crystal	space group	case	functional	result
Ga5Sb4P	I-4, No. 82	temperature: 300	DFT-r2SCAN	r2SCAN-BTE phonon thermal conductivity at 300 K, maximised over all directions 18.96 W/m-K; isotopically pure average lattice thermal conductivity at 300 K (r2SCAN, BTE) 19.05 W/m-K; τ_4ph⁻¹/τ_tot⁻¹ for heat-carrying modes (r2SCAN-BTE, T = 300 K) 10.3 %; cutoff MFP giving half of the total lattice thermal conductivity at 300 K by the BTE with the r2SCAN meta-GGA 395.1 nm; κ_L along a at 300 K (BTE, r2SCAN) 18.96 W/m-K; r2SCAN lattice thermal conductivity κ_L in the b direction at 300 K from the phonon Boltzmann equation 18.96 W/m-K
V3TaTi6O22	P1, No. 1	-	Meep, on r2SCAN+U with the gap of HSE06	extinction ratio of the wire-grid polariser at a wavelength of 248 nm 48.9 dB; 248 nm transmittance as a wire-grid polarizer 39 %